DFT results

MS-B86bl predicts that SrCaGe2TeS3 (space group Pm) has a volume of 27.2 Å³/atom.

SevenNet-l3i5 (machine-learned potential) predicts that SrYGa₄ (space group F-43m, cubic) has a bulk modulus of 58 GPa.

PET-OMat-S (machine-learned potential) predicts that C₄VMo₇ (space group P3m1, trigonal) has a formation energy of -0.19 eV/atom.

r2SCAN+SOC gives LuCoSi (space group P4/nmm, tetragonal) a density of states within about 0.2 eV of the Fermi level of 0.634 states/eV per atom.

PET-OMAD-S (machine-learned potential) predicts that Sc₂RuNi (space group Fm-3m, cubic) has a longitudinal speed of sound in a polycrystal of 5.403 km/s, a transverse speed of sound in a polycrystal of 2.741 km/s and an elastic Debye temperature of 367.0 K.

HSE predicts that SrPt4In (space group F-43m) (remark: doubtful: it includes the strain energy of another functional's geometry) has a formation energy of -0.72 eV/atom.

GW (G₀W₀@PBE) gives MgZrIrGa (space group F-43m) a theoretical smallest direct gap of 1.386 eV.

r²SCAN predicts that ScTiRuFe (space group F-43m, cubic) (on the lattice of ScZrRuFe) (remark: doubtful) has a density of states within about 0.2 eV of the Fermi level of 1.048 states/eV per atom, a mean Fermi velocity of 2.869 10⁵ m/s, a spin polarisation near the Fermi level of -61.23 % and a largest spin moment on one atom of 2.490 μB.